At the LDA level, rubidium lead bromide (R3̄c) shows a hole mass (harmonic mean over directions) of 0.276 m_e.
At the r²SCAN+D3(BJ)-ATM level, C₇H₅NO₅ (P1̄) (+1.5% (001) biaxial strain) shows a hole mass (harmonic mean over directions) of 5.322 m_e.
At the MGGAC level, Ba₃CdO₄ (Cmmm) (remark: doubtful) shows a hole mass (harmonic mean over directions) of 0.905 m_e.
At the r2SCAN level, YSc₂GaN₄ (Cm) shows a hole mass (harmonic mean over directions) of 0.558 m_e, a shear modulus (Hill average) of 99.00 GPa, a Young's modulus (Hill average) of 250.5 GPa, a Poisson's ratio (Hill average) of 0.265 and a longitudinal speed of sound in a polycrystal of 7.648 km/s.
At the r2SCAN level, Sn₅SSe₉ (P3m1) shows a hole mass (harmonic mean over directions) of 0.587 m_e.
According to r²SCAN+D3(BJ), tungsten hexachloride (R3̄) (remark: doubtful) has a hole mass (harmonic mean over directions) of 3.087 m_e.
According to PBEsol, NaSnPO₅ (C2/c) (remark: doubtful) has a hole mass (harmonic mean over directions) of 3.319 m_e.
At the vdW-DF-cx level, Mg4SnO5 (I4) shows a hole mass (harmonic mean over directions) of 1.103 m_e.